We ran hybrid DFT (HSE06) on a Ta_{Hf}-Nᵢ pair in monoclinic hafnium dioxide in P2₁/c (remark: Ta_Hf–N_i can rearrange into a lower defect; N_i(-3) can rearrange into a lower defect; the host may rearrange around N_i(-3); N_i can rearrange into a lower defect) and found that its binding energy E_b for Ta_{Hf}× + Nᵢ′′′ → (Ta_{Hf}–Nᵢ)′′′ (positive = bound) is 0.36 eV and its binding energy E_b for Ta_{Hf}′ + Nᵢ′′′ → (Ta_{Hf}–Nᵢ)′′′′ (positive = bound) is -0.11 eV.
When the Hᵢ defect in lithium nitridoborate in P2₁/c (under the most favorable growth conditions for the defect) is calculated with r²SCAN with HSE06 band edges, the defect formation energy with E_F halfway between the VBM and CBM is 1.65 eV.
When the C_{O} defect in beta-trilithium phosphate (Wyckoff position 4b at (0.21, 0.69, 0.4), most favourable chemical potential limit for the defect) is calculated with r²SCAN with HSE06 band edges, the defect formation energy with E_F halfway between the VBM and CBM is 4.13 eV.
We ran r²SCAN+rVV10 on a random mixed crystal of MoₓW₁₋ₓSe₂ (x = 0.743) in R3m and found that its average Mo–Se bond length is 2.53 Å and its average W–Se bond length is 2.53 Å.